First-principles data

Within r²SCAN+rVV10, MoO2Cl2 adsorbed on a full inhibitor layer of chlorotrimethylsilane (bound by SiMe3Cl + H* → SiC3H9* + HCl; 2.7 per nm²) on a-Al2O3 with a surface OH coverage of 7.2 per nm² (A = 1.11 nm² per cell) (remark: one patch of a glass that a learned potential made; the slab has a lower form) is found to have a shortest distance from the molecule's O to the surface's H of 2.13 Å, a shortest distance from the molecule's O to the surface's Al of 2.09 Å, a height of the precursor's Mo above the undisturbed layer's top heavy atom of -0.9 Å and a net Bader charge of the adsorbed molecule of -0.03 e.